Within PBEsol + Boltzmann transport, TiRuP [P-62m] (remark: the same calculation in r2SCAN missed its lab check; the phonons aren't converged; the lattice has imaginary phonons at 295 K in one or more functionals; the mean free path is too short for Boltzmann transport to be reliable) is found to have an electron-phonon resistivity at 673 K along [100] of 847 uOhm cm, an electrical resistivity due to phonon scattering at 673 K, current along c of 248 uOhm cm and an orientationally averaged phonon-limited resistivity at 673 K of 469 uOhm cm. An O atom (bonded to 2 Ge at 1.77 Å with an angle of 125°; 3.9 Å from the defect's centre; 5.0 Å into the amorphous GeO2 from the interface) at a Ge dangling bond (backed by three O) (charge 0; spin moment 1 μB; 3.6 Å into the amorphous GeO2 from the interface) in a stack of GeO2-covered Ge(001) was studied in HSE06 ΔSCF (remark: atoms' shifts narrowly missed their lab check; one small model of the interface; the mean of any spin-split line), where its O 1s BE shift (reference: mean peak position inside the amorphous GeO2, defect absent) equals 0.00 eV. Within r2SCAN, an O atom (bonded to 1 In and 2 Zn; 3.46 Å from the defect) at an O vacancy holding two H (charge +2; as one H on metal and a hydroxyl; the missing O was bonded to 1 In, 1 Ga and 2 Zn; nearest metals Zn at 2.0 Å, Zn at 2.0 Å, In at 2.2 Å, Ga at 2.4 Å and Zn at 3.4 Å) in amorphous In-Ga-Zn oxide (In:Ga:Zn = 1:1:2) (remark: not checked against measurements; a learned potential made the glass; without the cell's charged background, about 0.2 eV higher per unit of positive charge; with the core hole its sign may differ) is found to have a ΔE_B(O 1s, initial state) with respect to the pristine-film O average of -0.57 eV and a ΔE_B(O 1s, initial state) with respect to the same site in the defect-free cell of 0.11 eV. Within r2SCAN, a free-standing 0.81 nm diameter [0001] nanowire of Pt2Al3 [P-3m1] (17 atoms per repeat, as Al10Pt7, 300 K, current along the wire, by projection on atomic spheres) is found to have a G_undercoordinated/G_total (ballistic) of 89.0 %. a 5-layer stack of H-MoTe2 in AbA BcB AbA CaC AbA stacking (stacking written from the bottom layer up, anion sites capitalized) was studied in HSE06 on r2SCAN+rVV10 geometries (remark: not checked against measurements), where its change in average atomic-site electrostatic potential from layer 1 to layer 2 (numbered from the bottom up) equals -40.7 mV, its change in average atomic-site electrostatic potential from layer 2 to layer 3 (numbered from the bottom up) equals 50.8 mV, its change in average atomic-site electrostatic potential from layer 3 to layer 4 (numbered from the bottom up) equals 51.3 mV and its change in average atomic-site electrostatic potential from layer 4 to layer 5 (numbered from the bottom up) equals -57.3 mV. the reaction H2* → 2 H* on Al/Co-terminated CoAl(110) precovered with 7.7 Cl per nm² (0.91 nm² cell) was studied in rev-vdW-DF2 (remark: this method missed its lab check on clean surfaces' barriers; it may split as it lands; the program warned about an electronic state), where its activation energy from the adsorbed reactant equals 1.21 eV. the reaction Sc(N(CH3)2)3* → Sc(N(CH3)2)2* + N(CH3)2* on Al/Sc-terminated Al3Sc(111) precovered with 6.9 CH3 per nm² (2.03 nm² cell) was studied in RPBE//rev-vdW-DF2 (remark: getting through the layer probably has a higher barrier; it binds differently on the clean surface), where its ΔE_a,app (covered − clean), with gas-phase reference states equals 2.81 eV. Within r2SCAN+rVV10, a C atom (in a molecule with no bond to the surface; bonded to 3 H and Si) of intact adsorbed SiHMe(OEt)2 on α-cristobalite SiO2(101) with 4.9 single silanols per nm² (coverage 0.61 per nm²) is found to have a length of the C–H bond of 1.09 Å, a length of the C–Si bond of 1.84 Å and a vertical offset Δz from the highest non-H atom of the pre-adsorption surface of 1.8 Å. The v_N-v_Al associate in 2H-AlN (μ_tot(q = +1) = 1 μB, μ_tot(q = 0) = 0 μB, q = 0 in a metastable atomic configuration) was studied in HSE06 (remark: such energies were too low in their lab check), where its vertical emission energy for radiative capture of an electron by the defect in charge state +1 equals 3.07 eV, its vertical photoionization energy for electron emission from charge state 0 equals 4.56 eV, its vertical emission energy for radiative hole capture at charge state 0 equals 1.03 eV and its vertical optical ionization energy, hole to the valence band, initial charge state +1 equals 2.53 eV. an MFM capacitor at V = 0 (film: Pca21 Hf0.5Zr0.5O2 (001), both electrodes: W (110)) (8 cation planes thick, ordered alloy, bcc W strained to fit the film, single domain, polarization counted from cubic fluorite, with Si in place of all the outermost cations at its top interface) was studied in LDA on r2SCAN+rVV10 geometries (remark: not checked against measurements; an interface reacted), where its ferroelectric modulation of the two-interface mean electron barrier (P↑ minus P↓) equals -0.51 eV. N on O's site with added H near the interface of amorphous Al2O3 on β-Ga2O3(-201) (3.3 Å into the β-Ga2O3 from interface 1) was studied in HISS (remark: one site in one model; not checked against measurements), where its E_b(H) at constant q = +2 (vs. free H atom, E_b > 0 means bound) equals 3.61 eV, its E_b(H) at constant q = 0 (vs. free H atom, E_b > 0 means bound) equals 4.53 eV, its binding energy (positive if bound) relative to a free H atom (Fermi level at mid-gap of β-Ga2O3) equals 4.53 eV and its binding energy (positive if bound) relative to a free H atom (Fermi level at the CBM of β-Ga2O3) equals 2.77 eV. The reaction As-As + HF → As-F + H-As of one molecule with one As-As bond in As2Se3 glass (at one typical 2.46 Å bond, attacked As bonded to 2 Se and 1 As, leaving As bonded to 2 Se and 1 As at 88° and 105° to the bond) was studied in r2SCAN+rVV10 (remark: not checked against measurements; a learned potential made the glass), where its reactant complex energy with respect to the isolated molecule and the empty glass equals -0.45 eV. the exchange reaction GaF3(g) + Al(N(CH3)2)3(g) → Ga(N(CH3)2)F2(g) + Al(N(CH3)2)2F(g) was studied in ωB97M-V//ωB97X-D3(BJ) (remark: not checked against measurements), where its enthalpy of reaction at 298 K equals -81.6 kJ/mol, its Gibbs free energy of reaction at 100 °C and 1 bar equals -92.2 kJ/mol, its Gibbs free energy of reaction at 200 °C and 1 bar equals -94.9 kJ/mol, its Gibbs free energy of reaction at 300 °C and 1 bar equals -97.5 kJ/mol and its Gibbs free energy of reaction at 400 °C and 1 bar equals -100.1 kJ/mol. Within HSE06-D3(BJ)//r2SCAN+rVV10, the reaction N-H* + SiMe4 → N-SiMe3* + CH4 (first ligand exchange) on (0001) surface of β-Si3N4 covered with NH2 (6.0 nm⁻²) and NH (6.0 nm⁻²) (1.50 nm² supercell) is found to have a calculated E_gap (thin slab, incl. surface states, before reaction) of 4.14 eV, a slab HOMO energy vs. vacuum before reaction of -4.87 eV, an E_LUMO − E_vac of the slab before reaction of -0.73 eV, a calculated transition-state bandgap of the thin slab with surface states included of 4.03 eV, a calculated thin-slab band gap including surface states after the reaction and removal of any gaseous product of 4.24 eV and a highest occupied level of the slab relative to the vacuum level after the reaction and removal of any gaseous product of -5.05 eV. Within r2SCAN, Pt at the Σ5 (310)[001] symmetric tilt grain boundary in fcc Cu (substituting for Cu 2.7 Å from the boundary plane, one solute atom per 0.81 nm²) (remark: this method missed its lab check) is found to have a segregation energy from substitutional solution in bulk copper (negative when the solute is bound) of 0.05 eV. Within CCSD(T)//ωB97X-D3(BJ), the gas-phase ion-pair formation e⁻ + Ta(vinyl)Cl4 → TaCl4⁻ + C2H3⁺ + e⁻ (remark: not checked against measurements; a ground state's spin is unsure) is found to have a thermochemical threshold at 0 K of 9.54 eV. atomic H adsorbed on Al-terminated θ-CuAl2(001) precovered with 3.8 (Cp) per nm² (surface cell area 1.83 nm²) was studied in RPBE//rev-vdW-DF2 (remark: the same calculation in rev-vdW-DF2 missed its lab check on clean surfaces; the surface itself rearranges; the search may have missed a lower arrangement of the layer), where its ΔE_form, H2(g) reference equals -0.06 eV. Within LAK on r2SCAN geometries, an O atom (bonded to 3 Ga; 2.90 Å from the defect) at interstitial H (charge -1; as a hydroxyl; nearest metals Ga at 2.5 Å, Ga at 2.5 Å, Ga at 2.7 Å, Ga at 3.2 Å and Ga at 3.2 Å) in Ga2O3 in the amorphous phase (remark: such values missed their lab check; a learned potential made the glass; metals trap two of the electrons) is found to have a C_Q(¹⁷O) of 5.37 MHz. Within rev-vdW-DF2, the band of the bend of GeH bonded to Ge and two Si (2 modes per cell) at the reacting site after the step Si-H* + MoO2Cl2 → Si-MoO2Cl* + HCl on Si0.5Ge0.5(100)-(2×1) with the single dangling bond of every dimer atom passivated by H (cell area 1.2 nm²) (remark: not checked against measurements; one random arrangement of the alloy; the product may have lower forms) is found to have an infrared intensity per cell for polarization perpendicular to the surface of 0.4 km/mol. Within BEEF-vdW on rev-vdW-DF2 geometries, an ordered monolayer of the phosphonic acid C11H26NO3P (R-PO(OH)2 → RPO3H* + H*, R = 11-aminoundecyl, H* on a surface anion) on bare w-ZnO(10-10) (remark: not checked against measurements; a small difference, which magnifies errors; at one density or more, a proton has passed between the heads, so the equation gives their average form) is found to have a reaction energy per additional molecule as coverage goes from 2.98 to 3.98 nm⁻² (negative if favourable) of -2.0 eV. the reactant complex of the gas-phase reaction MoCp2 + SiF(OH)(OSiH3)2 → MoH(OSiF(OSiH3)2)Cp2 (triplet; second reactant: a molecular model of a silanol beside a fluoride; surface modeled: silica) was studied in r2SCAN-D4//ωB97X-D3(BJ) (remark: not checked against measurements), where its enthalpy at 298 K with respect to the infinitely separated reactants equals -40.3 kJ/mol. Within r2SCAN, Br migration by the interstitial mechanism in IrAl [Pm-3m] (at the highest saddle for diffusion in three dimensions, Br next to 4 Al and 2 Ir) (remark: the real crystal is probably full of vacancies, unlike this ideal one) is found to have an energy ħω of the lower of the two Br modes transverse to the diffusion path (frozen lattice) of 37 meV and a higher Br vibrational frequency ħω normal to the jump path in a rigid host lattice of 47 meV. Within HSE06 on r2SCAN+rVV10 geometries, HfO2:Gd (Pca2₁, 6.25% cation-site substitution, 1.56% of O sites vacant for charge balance) (epitaxially strained to the (001) plane of the polar phase at 0% biaxial strain, in its own lowest-energy orientation, single Hf30Gd2O63 SQS) (remark: not checked against measurements; 4f levels left out) is found to have a calculated band gap E_g (counting any defect levels) of 4.9 eV. the gas-phase protonolysis Ir(Me-amd)(CO)2 + CH3OH → Ir(CH3O)(CO)2 + HMe-amd (HMe-amd: N,N'-dimethylacetamidine, Me-amd: N,N'-dimethylacetamidinate) was studied in collision-limit rate theory on ωB97M-V//ωB97X-D3(BJ) (remark: this method missed its lab check on rates; no saddle was found, and the real rate may be far lower), where its upper limit to log₁₀ k at 100 °C (high-pressure limit, k in cm³ molecule⁻¹ s⁻¹) equals -26.2, its upper limit to log₁₀ k at 200 °C (high-pressure limit, k in cm³ molecule⁻¹ s⁻¹) equals -22.2, its upper limit to log₁₀ k at 300 °C (high-pressure limit, k in cm³ molecule⁻¹ s⁻¹) equals -19.6 and its upper limit to log₁₀ k at 400 °C (high-pressure limit, k in cm³ molecule⁻¹ s⁻¹) equals -17.8.